First-principles data

We ran AMSET without the carriers' screening of phonons (r²SCAN's bands fitted to HSE06's, with spin-orbit coupling) on ZnCuLuAsP [P3m1] (temperature: 900, bands: hse06, carriers: electrons, doping: 19) and found that its mobility of electrons at 900 K by AMSET is 30 cm²/(V s), its mobility of electrons at 900 K by AMSET along the second-best axis is 35 cm²/(V s), its share of polar phonons in the pure crystal's scattering of electrons at 900 K is 86 %, its rate at which polar phonons scatter electrons in the pure crystal at 900 K is 107.5 per ps, its mobility with 10¹⁹ electrons per cm³ at 900 K by AMSET is 29 cm²/(V s) and its conductivity with 10¹⁹ electrons per cm³ at 900 K by AMSET is 61 S/cm.